| Compound | Symmetry | Case | Functional | Remark | Result |
|---|---|---|---|---|---|
| the gas-phase dissociation CrBr4⁺ → CrBr3⁺ + Br | - | - | ωB97M-V//ωB97X-D3(BJ) | not checked against measurements; the double hybrid and the other functionals disagree; unsure, as CCSD(T) disagrees; a ground state's spin is unsure; spin-contaminated | 0 K dissociation energy 1.54 eV |
| bare InP(110) | - | surface In atom (bonded to 3 P, and to S of the adsorbate; 0.4 Å below the adsorbate-free surface's top heavy atom) beside intact adsorbed EtSH, coverage 0.68 per nm² | r2SCAN on r2SCAN+rVV10 geometries | - | In Bader charge (ground state) 0.92 e; final-state Bader charge of In, including the core-hole charge 1.06 e |
| InMe3 adsorbed on hydroxylated rutile SnO2(110), with 4.7 terminal OH and 4.7 bridging OH per nm² | - | coverage 0.78 per nm², reacted: split into InCH3 (on O) and C2H6 (unbound), 2 In-C bonds opened and 1 C-C bond formed | rev-vdW-DF2//r2SCAN+rVV10 | not checked against measurements; electrons probably enter the slab's conduction band, so it's sensitive to the cell and method; depends on the slab's thickness; other products may be lower | adsorption energy with surface reaction, referenced to the gas-phase molecule (exothermic negative) -2.24 eV |
| ZrP | No. 225 | after r2SCAN structural relaxation | r²SCAN | - | ballistic conductance per unit area across the (001) plane 0.699 ×10¹⁵ S/m²; ballistic conductance per unit area across the (110) plane 0.795 ×10¹⁵ S/m²; ballistic conductance per unit area across the (111) plane 0.838 ×10¹⁵ S/m² |
| on Ru(0001), the step SiHOC(CH3)(CHC(CH3)(O))(a) → acac(a) + SiH(a) | - | acac: acetylacetonate | RPBE//rev-vdW-DF2 | not checked against measurements | reaction energy with each species adsorbed separately -0.10 eV |
| gas-phase dissociative ionization e⁻ + Rh(acac)(cod) → Rh(acac) + cod⁺ + 2 e⁻ | - | acac: acetylacetonato, cod: 1,5-cyclooctadiene | PBE0-D3(BJ)//ωB97X-D3(BJ) | not checked against measurements; a ground state's spin is unsure | thermochemical reaction threshold ΔE(0 K) 12.17 eV |
| a-SiO2 (4.1 OH/nm²) | - | reaction O-H* + Ru(EtCp)(dmpd) → O-Ru(EtCp)* + Hdmpd (Ru(EtCp)(dmpd) = (2,4-dimethylpentadienyl)(ethylcyclopentadienyl)ruthenium) at a full inhibitor layer of bis(dimethylamino)dimethylsilane (bound by SiMe2(NMe2)2 + H* → SiC4H12N* + C2H7N; 2.1 per nm²), less one molecule per cell,, 1.45 nm² of surface per supercell | ωB97M-V//r2SCAN+rVV10 | not checked against measurements; from a constrained structure, not a true saddle; one patch of a glass that a learned potential made; the reference layer relaxed to a lower form; the slab has a lower form | apparent barrier (transition state vs. separated reactants) 0.23 eV; activation energy Ea referenced to the adsorbed state 1.24 eV; increase in TS energy caused by the inhibitor, relative to the uninhibited surface, each at its best site 0.69 eV |
| Y_Mo in free-standing monolayer 2H-MoTe2 | - | - | HSE | may be a broken-symmetry spin state; such sites, shapes and spins missed their lab check | total spin moment, charge state -2 1 Bohr magnetons |